Computed values

Crystal & Symmetry & System & Theory & Remark & (PF/τ)_max (300 K, abs(S) ≥ 100 μV/K) [×10¹⁰ W/(m K² s)] \\
\hline
InSbSe$_{3}$ & Cmc2$_{1}$, orthorhombic & hole-type charge carriers & r2SCAN + spin-orbit coupling & The undoped crystal's own electrons and holes change the coefficient by 10 μV/K or more up to 10¹⁸ per cm³ at 600 K and up to 10¹⁹ at 900 K, and the second set's often at heavier doping and lower temperature too. Those values, of which some even have their sign reversed, hang on the gap, and on giving electrons and holes the same relaxation time. r2SCAN usually makes a gap too narrow. HSE06 gives these bands a gap of 0.58 eV & 9.3 \\